[RPBE] Ga2Ru3Ti2 [I4/mmm], (001) slab, slab: large: RPBE ΔE_ads(*H) = -0.11 eV, RPBE adsorption energy of CO = -0.17 eV, ΔE_H* − ΔE_CO* from RPBE = 0.06 eV
[r²SCAN+rVV10] In2SiF6 [Fm-3m], (551) surface: surface formation energy = 0.20 J m⁻²
[r²SCAN+rVV10] Pt9As8 [Fm-3m]: K0 = 137 GPa
[r²SCAN] ordered Ge0.5Si2.5N4 [P-1], He_i: binding energy of a single interstitial He atom = -0.41 eV, ΔV on adding one He atom = 0.7 Å³, Δμ_tot of the cell upon incorporation of a single He atom = 0.00 μ_B